First-principles data

* Al4Ga2O9 (P-3c1), point defect H_i: the study of a defect (r2SCAN, against HSE06's band edges) defect formation energy for a midgap Fermi level, minimized over the allowed atomic chemical potentials 1.55 eV
* rhombohedral As2Te3, point defect Fe_i: the study of a defect (r2SCAN+rVV10, against HSE06's band edges) defect formation energy for a midgap Fermi level, minimized over the allowed atomic chemical potentials 1.39 eV, interstitial formation energy at mid-gap (elemental reference) 0.88 eV
* ScGa7N8 (Cm), interstitial Sc: the study of a defect (r2SCAN, against HSE06's band edges, with one trapped carrier's self-interaction removed) defect formation energy for a midgap Fermi level, minimized over the allowed atomic chemical potentials 4.50 eV, interstitial formation energy at mid-gap (elemental reference) 1.45 eV
* Sc4Ba3O9 (R-3m), point defect Na_i: the study of a defect (r2SCAN, against HSE06's band edges, with one trapped carrier's self-interaction removed) defect formation energy for a midgap Fermi level, minimized over the allowed atomic chemical potentials 1.61 eV, interstitial formation energy at mid-gap (elemental reference) 1.61 eV
* Sn7TiO16 (Immm), point defect Ag_Sn: the study of a defect (r2SCAN, against HSE06's band edges) defect formation energy for a midgap Fermi level, minimized over the allowed atomic chemical potentials 3.52 eV
* AlGaAsP (R3m), point defect F_i: the study of a defect (r2SCAN, against HSE06's band edges) defect formation energy for a midgap Fermi level, minimized over the allowed atomic chemical potentials 1.79 eV, interstitial formation energy at mid-gap (elemental reference) -2.92 eV
* SiO2 (Ibam), point defect B_Si: the study of a defect (r2SCAN, against HSE06's band edges, with one trapped carrier's self-interaction removed) defect formation energy for a midgap Fermi level, minimized over the allowed atomic chemical potentials 0.70 eV
* Y2Ba3O6 (I4/mmm), point defect Fe_Y: the study of a defect (r2SCAN, against HSE06's band edges) defect formation energy for a midgap Fermi level, minimized over the allowed atomic chemical potentials 0.39 eV